Simulation summary

| compound | symmetry | case | theory | remark | result | experiment |
|---|---|---|---|---|---|---|
| HfRhGe(101̄0) | P6̄2m, no. 189 | film thickness 11.3 Å | HSE06 | - | theoretical band gap 0.00 eV | - |
| AlSiO3 | - | (10-10) film, about 8 Å thick (on the ordered crystal's own axes) | N12-SX | - | ionization potential 6.75 eV | - |
| Sb₂GeO₅ | Cmc2₁, no. 36 | - | r2SCAN | - | density 5.802 g/cm³; mean distance to the nearest neighbour 1.872 Å; lattice constant a 16.41 Å; lattice constant b 5.132 Å; lattice constant c 5.385 Å; mean distance from Sb to its 6 nearest neighbours 2.358 Å | - |
| SnSiO₄ | Pmmm, no. 47 | - | MACE-MPA-0 (machine-learned potential) | - | formation energy -2.07 eV per atom | - |
| Ta2W4Mo | R-3m | Re substituting for W (next to 3 Mo, 4 Ta and 7 W), 1 in 16 | LDA | - | density of states within about 0.4 eV of the Fermi level 0.412 states/eV per atom | - |
| D019 WIr₃ | - | In_Ir center, 1 out of 18 | PBEsol | - | density of states within about 0.4 eV of the Fermi level 0.600 states/eV per atom | - |
| PtNi₈ | I4/mmm, no. 139 | - | PET-OMat-S (machine-learned potential) | - | lowest optical phonon at the zone centre (negative if imaginary) 133.3 cm⁻¹ | - |
| In₂AlN₃ | P6₃mc, no. 186 | V_Al⁰ center, 48-atom supercell | HSE06 | - | theoretical widest gap near the Fermi level 1.251 eV; theoretical gap between filled and empty levels 1.251 eV; net spin moment of the cell 3 μB; largest spin moment on one atom 0.587 μB | - |
| VIr₃In₂(110) | P4/mmm, no. 123 | film thickness 8.2 Å | r²SCAN-L | - | work function 4.57 eV | - |
| Rb₃CrH₆ | Fm3̄m, no. 225 | Sr_Rb center (12-fold site), 1 out of 12 | r²SCAN+rVV10 | - | largest spin moment on one atom 2.231 μB | - |
| Sr₂CaGa₂Ge₂ | Immm, no. 71 | - | r²SCAN-L | - | density of states within about 0.2 eV of the Fermi level 0.273 states/eV per atom | - |
| MgYRh₄Sb₂(112̄0) | R3̄m, no. 166 | film thickness 4.4 Å | r2SCAN | - | surface energy 1.06 J/m² | - |
| TaWMo₃S₁₀ | Cm, no. 8 | 2D form, thickness 1 layer | HSE06+D3(BJ) | doubtful: it includes the strain energy of another functional's geometry | formation energy -0.94 eV per atom | - |
| ScTiPd6 | P4/mmm | Ag substituting for Pd (next to 8 Pd and 4 Ti), 1 in 24 | BEEF-vdW | doubtful | density of states within about 0.4 eV of the Fermi level 0.390 states/eV per atom | - |
| TiVSn₂Se₈ | P1, no. 1 | As_Se center (site 6 of 8), 1 out of 16 | r²SCAN+D3(BJ) | doubtful | substitution energy 1.12 eV | - |
| SnTe | Pnma | sheet, 3 layers | HSE06 | - | electron affinity 3.50 eV | SnTe (Fm-3m): electron affinity 4.2 eV (8e+20 carriers per cm³, from Al-Al2O3-SnTe junction, tunnelling) |
| HfZr2MoC4 | C2/m | - | HSE06 | doubtful: it includes the strain energy of another functional's geometry | formation energy -0.74 eV per atom | - |
| Cd₂SnS₂Se(112̄0) | P3m1, no. 156 | film thickness 7.9 Å | PBEsol | - | surface energy 0.44 J/m² | - |
| AgTeF₆ | Fm3̄m, no. 225 | Fᵢ⁰ center, 32-atom supercell | r2SCAN | - | density of states within about 0.4 eV of the Fermi level 0.385 states/eV per atom | - |
| NiS₆F₂ | P1̄, no. 2 | - | BEEF-vdW | doubtful: it includes the strain energy of another functional's geometry | formation energy -0.51 eV per atom | - |
| YNb₂Al₄ | I4/mmm, no. 139 | Ta_Nb center, 1 out of 8 | r2SCAN | - | density of states within about 0.4 eV of the Fermi level 0.537 states/eV per atom | - |
| TiMoSe₃Te | P3m1, no. 156 | Te_Ti⁰ center, 24-atom supercell | HSE06+D3(BJ) | - | density of states within about 0.4 eV of the Fermi level 0.147 states/eV per atom | - |
| SrH₄N₂ | Fddd, no. 70 | Sc_Sr center, 1 out of 4 | HSE06 | - | theoretical widest gap near the Fermi level 3.437 eV; theoretical gap between filled and empty levels 0.000 eV | - |
| MnPd₂Ga | P4/mmm, no. 123 | - | HSE06 | doubtful: it relaxed to a cell whose proportions differ from the given one's by over 8% | density of states within about 0.4 eV of the Fermi level 0.358 states/eV per atom; spin polarisation near the Fermi level -16.63 %; largest spin moment on one atom 4.482 μB | - |